Simulation summary

Formula & Symmetry & Theory & Average DOS within approximately ±0.4 eV of the Fermi level [states/eV per atom] \\
\hline
BiPd₂O₄ & #2 & v2-sregTM & 0.223 \\
Pd3S & Cmcm & optPBE-vdW & 0.606 \\